CdBrI, sheet, +1.6% biaxial strain in its plane by GGA-PBEsol → ΔE vs. the undeformed cell 2.302 meV/atom, mean in-plane 2D stress (positive = tensile) 0.561 N/m
Pd2GeSi (P21/m), +1.2% biaxial strain in the (001) plane by GGA-PBEsol → lattice parameter a 5.734 Å, b-axis lattice constant 3.515 Å, c-axis length 6.098 Å, density ρ 8.471 g/cc, nearest-neighbor distance averaged over all atoms 2.458 Å, shortest bond length from Pd to its first coordination sphere 2.431 Å
PtNi2 (#139), +1.6% uniaxial deformation along [110] by r²SCAN → electronic DOS in a window of about ±0.2 eV centered on the Fermi energy 1.169 states/eV per atom, mean Fermi speed 3.369 10⁵ m/s, spin polarisation near the Fermi level -69.89 %, largest local magnetic moment (spin contribution) 0.898 μ_B
Pd4GeSi3 (#146) by TPSS → calculated bandgap 0.00 eV
SnGe2O6 (C222) by GGA-PBE → ΔHf -1.46 eV atom⁻¹
SiO2 (silicon(IV) oxide) (#63), +0.5% (100) biaxial strain by GGA-PBEsol (remark: doubtful) → direction-averaged hole mass mh (harmonic mean) 1.847 m0
ScInN2 (#123), +2.4% uniaxial deformation along [110] by PET-OMat-S (machine-learned potential) → ΔE vs. the undeformed cell 4.889 meV/atom, uniaxial tensile stress (negative in compression) 5.062 GPa
Co4W4Si7 (#139) by GGA-PBE → average volume per atom 12.5 Å³/atom
VSnSe4, sheet, +1% uniaxial strain in its plane, at right angles to a shortest lattice vector by r²SCAN (remark: doubtful) → magnetization M 0.15 Bohr magnetons per atom
Fe3Co3Mg2C2 (#99) by GGA-PBEsol → calculated bandgap 0.00 eV
BaFe2TiO6 (#146) by rigid-ion Morse (force field) → average volume per atom 11.9 Å³/atom
B2 cobalt monoaluminide, -0.5% (110) biaxial strain by GGA-PBE → electronic DOS in a window of about ±0.2 eV centered on the Fermi energy 0.436 states/eV per atom, mean Fermi speed 3.091 10⁵ m/s, ΔE vs. the undeformed cell 0.710 meV/atom, mean biaxial stress (tension positive) -2.020 GPa
AuAl (#221) by PET-OMAD-S (machine-learned potential) → relative total energy (P21/m phase taken as zero) 143.9 meV/atom
PbSnP2 (#160), +4.5% (0001) biaxial strain by PBE+D3(BJ) → lowest q = 0 optical phonon frequency ν_opt (minus sign if imaginary) 36.45 1/cm
InGa3S4 (#156), using the InGa3Se4 cell parameters by PBEsol+D3(BJ) → direction-averaged hole mass mh (harmonic mean) 0.530 m0
InPS4 (#82) by PET-OMAD-S (machine-learned potential) → ΔHf -0.39 eV atom⁻¹
NbZrSnS6 (P3m1) by GGA-PBEsol → electronic DOS in a window of about ±0.2 eV centered on the Fermi energy 0.250 states/eV per atom
ZnSiN2 (zinc silicon nitride) (#160), -0.8% (0001) biaxial strain by PET-OMAD-S (machine-learned potential) (remark: without LO-TO splitting) → highest phonon wavenumber at q = 0 (without LO–TO splitting) 1005 1/cm
TaW2Mo2C5 (#187), P-6m2 configuration, 13% heteroatomic pairs by r²SCAN → calculated bandgap 0.00 eV
MoSTe (#156) by GGA-PBE (remark: doubtful: it includes the strain energy of another functional's geometry) → ΔHf -0.46 eV atom⁻¹
GaTe, sheet, +3% biaxial strain in its plane by GGA-PBE → ionization energy 5.19 eV
LiPbTiH6 (#216), -1% (001) biaxial strain by GGA-PBE → electronic DOS in a window of about ±0.2 eV centered on the Fermi energy 0.413 states/eV per atom, largest local magnetic moment (spin contribution) 0.231 μ_B, ΔE vs. the undeformed cell 0.509 meV/atom, mean biaxial stress (tension positive) -0.743 GPa
MnHg3 (#123) by GGA-PBE → magnetization M 0.00 Bohr magnetons per atom
Mg5Zn2O7 (R-3m), -2.25% uniaxial strain along [11-20], other dimensions held by optB88-vdW → effective mass of electrons 0.35 m0